Calculated properties

Task: estimate the r²SCAN+rVV10 result for InSnCrF6 [P3] (remark: doubtful).
Answer: lowest optical phonon at the zone centre (negative if imaginary) 38.90 cm⁻¹

Task: estimate the HSE03 result for AlAsO<sub>6</sub>Sr<sub>2</sub> [Fm-3m] (uniaxial [111] strain of +2%, laterally clamped).
Answer: computed smallest direct gap 2.723 eV

Q: What does DFT-PBEsol give for GaY<sub>3</sub>Zn<sub>2</sub> [P4/mmm]?
A: The resistivity times mean free path, ρλ (in the basal plane) is 14.38 10⁻¹⁶ Ω m², the resistivity times mean free path, ρλ (along c) is 20.40 10⁻¹⁶ Ω m², the Poisson's ratio (Hill average) is 0.271, the longitudinal speed of sound in a polycrystal is 4.497 km/s, the transverse speed of sound in a polycrystal is 2.522 km/s and the elastic Debye temperature is 298.8 K.

Q: What does DFT-r2SCAN give for Ba<sub>2</sub>La<sub>2</sub>O<sub>5</sub> [C2/m] (remark: without LO-TO splitting)?
A: The top optical phonon is 476 cm⁻¹.

Task: estimate the DFT-PBEsol result for Po<sub>2</sub>Rb<sub>3</sub>TaTe<sub>2</sub> [Fmm2] (remark: doubtful).
Answer: mean electronic relative permittivity 5.541 and long-wavelength refractive index (mean over directions) 2.354

Q: What does DFT (LDA) give for F<sub>3</sub>Pt [R-3c]?
A: The volume is 12.1 Å³ per atom.

Q: What does WC give for MoO<sub>6</sub>RbTe [P312] ([0001] axis strained uniaxially by -1%)?
A: The computed band gap is 0.00 eV.

Task: estimate the DFT-r2SCAN result for PtCu4 [I4/m].
Answer: lattice constant a 5.765 Å, lattice constant c 3.710 Å, density 12.10 g/cm³, mean distance to the nearest neighbour 2.537 Å and mean distance from Pt to its 12 nearest neighbours 2.603 Å

Task: estimate the MACE-MPA-0 (machine-learned potential) result for Co<sub>8</sub>Lu<sub>3</sub>Yb [P-4m2].
Answer: bulk modulus 125 GPa

Q: What does PBEsol+D3(BJ) give for ordered Na<sub>2</sub>CdSTe<sub>0.5</sub>Se<sub>0.5</sub> [Cm] (remark: doubtful: it includes the strain energy of another functional's geometry)?
A: The energy of formation is -0.88 eV per atom.

Q: What does DFT-PBEsol give for As<sub>3</sub>B<sub>2</sub>Ga<sub>4</sub>Sb<sub>3</sub> [P3m1]?
A: The volume is 22.4 Å³ per atom.

Task: estimate the DFT-HSE06 result for InAl3BAs5 [R3m] (remark: doubtful: it includes the strain energy of another functional's geometry).
Answer: energy of formation -0.29 eV per atom